Calculated properties

Task: estimate the r2SCAN ΔSCF on r2SCAN+rVV10 geometries result for a surface Zr atom (bonded to 6 O, and to Br of the adsorbate; 1.3 Å below the adsorbate-free surface's top heavy atom; one of 3 alike) beside reacted SiBr4 (split into Br3Si (on O and Zr) and Br (on Zr)) on clean m-ZrO2(-111) (adsorption density 0.75 nm⁻²) (remark: its lab check passed, but had no case like this; other products may be lower; less sure for a transition metal in a compound).
Answer: ΔE_B(Zr 3d5/2) relative to the substrate line -0.03 eV, initial-state contribution to the Zr 3d5/2 core-level shift relative to the substrate peak 0.01 eV and ΔBE_final(Zr 3d5/2) vs. substrate peak -0.04 eV

Task: estimate the HSE06 ΔSCF on r2SCAN+rVV10 geometries result for a Zr atom (in C9H17N2Zr; bonded to 2 N and 5 C, and to 2 O of the surface) of the adsorbed product of the step ZrCp(NMe2)3 → Zr(C5H5)(NMe2)2* + NMe2* on clean m-HfO2(-111) (adsorption density 0.76 nm⁻²) (remark: not checked against measurements; the product may have lower forms; less sure for a transition metal in a compound).
Answer: ΔBE Zr 3d5/2 vs. isolated ZrCp(NMe2)3 molecule (Zr bonded to 3 N and 5 C) 1.25 eV